AlB2 (P6/mmm, no. 191), uniaxial [11-20] strain of +2%
functional: r2SCAN meta-GGA
remark: doubtful: the k-mesh, or the interpolation on it, may be too coarse
cell parameter along the c axis: 3.269 Å
shortest Al nearest-neighbour distance: 2.374 Å
average transverse strain: -0.128 %
lab value: unstrained AlB2 (C32, P6/mmm): a = 3.005, c = 3.257 Å

Rb2NiH4 (I4/mmm, no. 139)
functional: r2SCAN meta-GGA
atomic volume: 20 Å³/atom

NpPd2Si2 (I4/mmm), +2.4% biaxial strain in the (110) plane
functional: DFT (PBEsol)
remark: not the ground state
atomic volume: 17 Å³/atom

NaLi2Y3S6 (C2/m, no. 12)
functional: HSE06 hybrid DFT
calculated minimum direct energy gap: 3.512 eV
VRH shear modulus G: 30.42 GPa
Young's modulus E in the Hill approximation: 75.64 GPa
Poisson's ratio (Hill): 0.243
vL (polycrystal): 5.254 km/s
aggregate shear-wave velocity VS: 3.061 km/s

Cs2HAuCl6 (I4/mmm)
functional: HSE06 hybrid DFT
remark: doubtful
hole effective mass (harmonic mean over directions): 2.127 m₀

SnMoS2Se2 (Pm, no. 6), pressurized to 4 GPa
functional: SCAN+rVV10
remark: doubtful: the average over energy may be far from the value at the Fermi level itself, and can even change the other way
near-Fermi-level density of states (DOS, window half-width ≈ 0.2 eV): 0.326 states/eV per atom

PdAuAl2 (P-3m1)
functional: PET-MAD-S 1.6 (machine-learned potential)
E_form: -0.5 eV atom⁻¹

Mg3MoN4 (Pmn21), -0.75% biaxial strain in the (010) plane
functional: HSE06 hybrid DFT
remark: doubtful
hole effective mass (harmonic mean over directions): 1.559 m₀

ordered ZrGa0.75Al0.25 (Pmm2, no. 25)
functional: DFT (PBEsol)
θD from the mean sound velocity: 395.3 K

BiSbTe3 (C2/m)
functional: r2SCAN+D3(BJ)
E_form: -0.1 eV atom⁻¹

SrPdBr6 (R-3, no. 148), uniaxial [1-100] strain of -1%
functional: r2SCAN meta-GGA
ΔE vs. the undeformed cell: 0.216 meV per atom
σ (uniaxial, tension positive): -0.153 GPa

Pt4Cu3Sn (I4/mmm)
functional: LDA (VWN)
near-Fermi-level density of states (DOS, window half-width ≈ 0.2 eV): 0.344 states/eV per atom